Relaxed structures from a DFT study of these cases:
- (1-ethyl-1,4-cyclohexadiene)(ethylbenzene)ruthenium adsorbed on amorphous MoO3 with 4.1 OH per nm² (a model of molybdenum's native oxide)
- the reaction Ru(PhEt)(Et-chd) → Ru(PhEt)* + Et-chd (Ru(PhEt)(Et-chd) = (1-ethyl-1,4-cyclohexadiene)(ethylbenzene)ruthenium) on amorphous MoO3 with 4.1 OH per nm² (a model of molybdenum's native oxide)
- the reaction O-H* + Ru(PhEt)(Et-chd) → O-Ru(Et-chd)(PhEt·H)* (Ru(PhEt)(Et-chd) = (1-ethyl-1,4-cyclohexadiene)(ethylbenzene)ruthenium) on amorphous MoO3 with 4.1 OH per nm² (a model of molybdenum's native oxide)
- the reaction Ru(PhEt)(Et-chd) → C16H21Ru* + H* (by C-H scission; Ru(PhEt)(Et-chd) = (1-ethyl-1,4-cyclohexadiene)(ethylbenzene)ruthenium) on amorphous MoO3 with 4.1 OH per nm² (a model of molybdenum's native oxide)
- the reaction O-H* + Ru(PhEt)(Et-chd) → O-Ru(PhEt)(Et-chd·H)* (Ru(PhEt)(Et-chd) = (1-ethyl-1,4-cyclohexadiene)(ethylbenzene)ruthenium) on amorphous MoO3 with 4.1 OH per nm² (a model of molybdenum's native oxide)

They can include metastable forms and reference structures, such as a clean host or a free molecule. Learned potentials proposed many of the starting structures, and made any amorphous part.

A slab (C16H28Mo24O75Ru), relaxed in r2SCAN+rVV10 with the first 43 atoms held:
144
Lattice="13 0 0 -6.5 11.2583 0 0 0 35" pbc="T T F"
O -2.151 4.494 6
O -0.95 9.185 7.228
O 8.567 1.091 7.396
Mo -2.117 4.834 7.626
O -1.539 6.527 7.747
O 6.435 5.624 7.984
O 9.152 5.327 8.115
O -0.499 4.087 8.322
O 10.257 3.019 8.429
O 5.813 8.746 8.506
O 2.169 2.164 8.592
O 3.189 4.625 8.637
Mo -1.074 8.255 8.609
O 0.763 7.199 8.722
Mo 8.963 1.84 8.828
O 2.924 8.847 8.979
O 7.749 3.328 9.081
Mo 7.602 5.463 9.164
O -2.623 8.65 9.317
O 4.824 2.537 9.488
Mo 2.947 3.269 9.6
O 0.022 9.267 9.84
O 9.829 0.616 9.915
O -0.38 1.605 9.936
O 7.693 7.056 9.885
Mo 1.635 8.255 9.87
Mo -0.291 3.282 9.985
O -5.095 9.765 10.029
O 7.378 1.193 10.089
Mo 6.277 8.704 10.109
O -2.503 11.09 10.23
Mo 6.331 2.698 10.397
O 1.331 3.843 10.587
O 6.424 4.612 10.554
O -1.199 6.78 10.633
O 5.244 7.024 10.683
O 5.21 9.742 10.908
Mo -3.538 9.984 10.949
O 9.081 5.018 10.977
O -1.529 3.874 11.064
O 2.178 7.141 11.236
O 3.85 4.557 11.278
O 2.118 9.838 11.312
O 3.02 2.051 11.445
Mo 9.024 0.251 11.624
O 9.071 2.454 11.708
Mo 4.908 5.762 11.883
O -2.698 8.598 11.979
O 5.965 2.448 12.055
Mo 9.672 4.041 12.282
Mo -1.503 7.233 12.257
O 7.186 8.273 12.325
O -4.088 10.9 12.35
O 10.315 0.199 12.677
O 7.526 0.517 12.833
O 0.161 7.74 12.77
O -2.132 5.747 12.938
Mo 2.729 1.695 13.126
O 0.828 2.015 13.051
O 6.131 5.12 13.082
O 3.92 6.664 13.075
Mo 1.956 7.07 13.217
O 11.097 3.079 13.498
O 4.554 0.737 13.593
O 8.621 4.404 13.629
O 3.308 3.084 13.873
O 1.483 5.592 13.869
Mo 6.273 1.18 13.966
Mo 7.089 8.401 14.061
Mo -0.543 2.263 14.29
O -1.87 8.002 14.44
O 2.216 8.202 14.47
O 5.694 9.314 14.521
O 6.557 2.859 14.624
O 7.119 6.73 14.835
O -4.485 9.139 14.793
O 2.169 0.753 14.902
Mo 6.706 4.765 14.9
H -2.218 10.708 14.927
O 11.965 0.754 15.025
H 2.907 9.586 15.042
O 6.558 0.226 15.317
O 0.056 3.281 15.519
O 3.269 10.402 15.465
O 5.273 4.931 15.729
H -0.827 4.725 15.838
O -2.435 10.359 15.816
H 8.474 6.866 15.87
Mo -2.475 8.354 16.01
O -1.55 5.357 16.055
O 7.949 4.66 16.225
O -3.655 6.833 16.332
O 10.122 2.985 16.392
Mo 4.876 10.434 16.38
Mo -4.354 11.046 16.405
Mo 9.867 4.627 16.724
O -6.071 10.683 16.671
H 8.509 0.627 17
O -1.212 8.084 17.07
O 4.956 8.903 17.096
O -3.824 9.292 17.39
O 2.548 0.876 17.621
O 10.913 0.208 17.698
H -4.565 8.757 17.694
H 6.987 0.558 17.891
C 8.082 0.518 17.995
H 2.399 9.667 18.016
H -0.469 2.271 18.094
O 9.883 4.762 18.412
H 8.947 2.528 18.599
C 2.036 10.484 18.633
H 1.091 4.057 18.789
H 0.389 0.111 18.893
C 8.622 1.558 18.947
C -0.484 2.617 19.133
H -1.272 3.37 19.206
H 1.679 2.505 19.373
H 0.251 8.059 19.389
C 0.875 3.235 19.473
Ru 10.245 0.306 19.728
H 5.773 9.35 19.805
C 0.03 0.207 19.917
C -0.812 1.457 20.018
C 1.79 10.261 19.971
H 2.652 8.314 20.073
C 8.391 1.329 20.305
C 5.605 10.325 20.25
H 6.52 0.2 20.421
C 0.523 8.175 20.438
H 0.883 3.626 20.494
H 0.921 0.245 20.562
C 1.871 8.893 20.575
C 7.58 0.12 20.708
H 0.567 7.184 20.893
H -0.273 8.737 20.931
H 8.547 2.125 21.025
C 11.313 1.603 21.097
H 10.878 2.573 21.312
C 4.749 10.418 21.345
H 2.136 8.962 21.635
C 10.827 0.443 21.796
H 4.274 9.535 21.754
H 1.121 11.215 21.787
H 10.145 0.543 22.63

A slab (C16H28Mo24O75Ru), relaxed in r2SCAN+rVV10 with the first 43 atoms held:
144
Lattice="13 0 0 -6.5 11.2583 0 0 0 35" pbc="T T F"
O -2.15 4.494 6
O -0.95 9.185 7.229
O 8.567 1.091 7.396
Mo -2.117 4.834 7.626
O -1.539 6.527 7.747
O 6.435 5.624 7.984
O 9.152 5.327 8.115
O -0.499 4.086 8.322
O 10.257 3.019 8.43
O 5.812 8.746 8.506
O 2.169 2.164 8.592
O 3.189 4.625 8.637
Mo -1.074 8.255 8.609
O 0.763 7.199 8.722
Mo 8.962 1.84 8.828
O 2.924 8.847 8.979
O 7.749 3.328 9.081
Mo 7.602 5.463 9.164
O -2.623 8.65 9.317
O 4.824 2.537 9.488
Mo 2.947 3.269 9.6
O 0.022 9.267 9.84
O 9.829 0.616 9.915
O -0.38 1.605 9.937
O 7.693 7.056 9.885
Mo 1.635 8.255 9.87
Mo -0.29 3.282 9.985
O -5.095 9.765 10.029
O 7.378 1.193 10.089
Mo 6.277 8.704 10.109
O -2.503 11.09 10.23
Mo 6.331 2.698 10.397
O 1.331 3.843 10.587
O 6.424 4.612 10.554
O -1.199 6.78 10.633
O 5.244 7.024 10.683
O 5.21 9.742 10.908
Mo -3.538 9.984 10.949
O 9.081 5.018 10.977
O -1.529 3.874 11.064
O 2.178 7.141 11.236
O 3.85 4.557 11.278
O 2.118 9.838 11.312
O 3.019 2.051 11.445
Mo 9.024 0.251 11.624
O 9.071 2.455 11.71
Mo 4.908 5.761 11.884
O -2.698 8.598 11.978
O 5.964 2.448 12.055
Mo 9.672 4.043 12.283
Mo -1.504 7.233 12.256
O 7.191 8.271 12.323
O -4.088 10.9 12.35
O 10.316 0.2 12.677
O 7.525 0.516 12.832
O 0.161 7.738 12.77
O -2.135 5.748 12.939
O 0.825 2.015 13.048
Mo 2.726 1.696 13.126
O 6.127 5.119 13.086
O 3.919 6.663 13.075
Mo 1.954 7.066 13.217
O 11.097 3.083 13.5
O 4.55 0.741 13.594
O 8.619 4.405 13.628
O 3.303 3.086 13.873
O 1.48 5.586 13.864
Mo 6.271 1.18 13.965
Mo 7.09 8.401 14.059
Mo -0.544 2.263 14.29
O -1.871 8.011 14.438
O 2.212 8.194 14.473
O 5.691 9.312 14.511
O 6.561 2.857 14.625
O 7.123 6.73 14.835
O -4.488 9.142 14.794
O 2.158 0.754 14.903
Mo 6.712 4.765 14.903
H -2.226 10.72 14.93
O 11.96 0.755 15.023
H 2.898 9.584 15.028
O 6.554 0.221 15.314
O 3.261 10.404 15.443
O 0.058 3.279 15.518
O 5.282 4.928 15.737
H -0.819 4.731 15.838
O -2.443 10.369 15.818
H 8.482 6.87 15.873
Mo -2.473 8.364 16.01
O -1.541 5.364 16.058
O 7.96 4.662 16.224
O -3.647 6.839 16.336
O 10.134 2.99 16.4
Mo 4.862 10.432 16.368
Mo -4.368 11.046 16.405
Mo 9.877 4.632 16.729
O -6.084 10.674 16.666
H 8.502 0.672 16.982
O -1.205 8.103 17.065
O 4.936 8.899 17.08
O -3.827 9.295 17.39
O 2.523 0.878 17.623
O 10.891 0.2 17.689
H -4.564 8.756 17.696
H 6.97 0.618 17.857
C 8.063 0.552 17.97
H 2.336 9.685 17.955
H -0.47 2.246 18.138
O 9.892 4.769 18.417
H 8.959 2.534 18.621
C 1.983 10.495 18.586
H 0.353 0.057 18.894
C 8.614 1.562 18.947
H 1.078 4.019 18.904
C -0.502 2.568 19.184
H -1.291 3.32 19.262
H 0.125 8.088 19.336
H 1.657 2.451 19.453
C 0.852 3.178 19.561
Ru 10.207 0.27 19.715
H 5.709 9.289 19.753
C -0.012 0.135 19.916
C 1.724 10.252 19.917
C 12.156 1.389 20.039
H 2.541 8.284 19.984
C 5.55 10.254 20.22
C 8.366 1.312 20.298
H 6.475 0.216 20.376
C 0.415 8.189 20.382
C 1.781 8.875 20.503
H 0.874 0.149 20.569
H 0.844 3.539 20.593
C 7.53 0.11 20.67
H 0.445 7.194 20.828
H -0.36 8.764 20.892
H 8.529 2.09 21.035
C 11.279 1.52 21.119
C 4.689 10.332 21.312
H 10.854 2.49 21.356
H 2.064 8.927 21.56
H 4.202 9.444 21.697
H 1.058 11.184 21.746
C 10.778 0.351 21.789
H 10.092 0.439 22.622
